DFT results

With r2SCAN, we obtain for K3Ba2CeO6 (C2/m) a magnetic moment of 0.08 μB per atom.
With r2SCAN, we obtain for Sc<sub>2</sub>Co<sub>3</sub>Ga<sub>4</sub> (Fmmm, No. 69) a magnetic moment of 0.00 μB per atom.
With r2SCAN+rVV10, we obtain for C<sub>4</sub>H<sub>16</sub>Cl<sub>2</sub>N<sub>8</sub>NiS<sub>4</sub> (I4, No. 79) a magnetic moment of 0.00 μB per atom.
With r2SCAN, we obtain for LaFe<sub>2</sub>GeN (Cmcm, No. 63) a magnetic moment of 0.00 μB per atom.
Calculations on FeNiRh (Imm2, No. 44) with r2SCAN yield a magnetic moment of 1.65 μB per atom.
With r2SCAN, we obtain for Sr<sub>2</sub>CuIO<sub>6</sub> (I4/m, No. 87) a magnetic moment of 0.01 μB per atom.
Calculations on YbCoIn<sub>5</sub> (P4/mmm, No. 123) with r2SCAN yield a magnetic moment of 0.00 μB per atom.
Calculations on NbCoNiIn (F-43m) with r2SCAN yield a magnetic moment of 0.00 μB per atom.